Within r²SCAN+rVV10//rev-vdW-DF2, Ir(Me-amd)(CO)2* -> Ir(CH3NC(CH3)NCH2)(CO)2* + H* on Ir(111) with 6.2×10¹⁴ CH3 cm⁻² preadsorbed (1.61 nm² cell, Me-amd: N,N'-dimethylacetamidinate) (remark: the same calculation in rev-vdW-DF2 missed its lab check on clean surfaces' barriers) is found to have an activation energy from the adsorbed reactant of 0.79 eV, an E_a,app (from the gas-phase reactant) of -1.60 eV and a transition-state energy relative to that on the clean surface, both referenced to the gas phase of 1.95 eV. Within optB88-vdW//rev-vdW-DF2, the reaction Rh(CH2CHCHCH2)(Cp)* → Rh(cyclo[CCHCHCHCH])(CH2CHCHCH2)* + H* on Rh(111) precovered with 5.7 NH per nm² (surface cell area 1.57 nm²) (remark: the same calculation in rev-vdW-DF2 missed its lab check on clean surfaces' barriers; an adsorbate's ring lies on the surface, and has nearly left its metal; an adsorbed state may be short-lived) is found to have an activation energy from the adsorbed reactant of 0.53 eV.